When silica (Pnma) is calculated with HSE06 hybrid DFT, the computed bandgap is 8.1 eV. When SiO2 (phase not stated) is measured, the band gap is 9.0 eV (300 K).

We ran r²SCAN+D3(BJ) on arsenic (Pm-3m) (remark: doubtful) and found that its bulk modulus B_0 is 87 GPa. When As (R-3m) is measured, the bulk modulus is 63.1 GPa (298 K).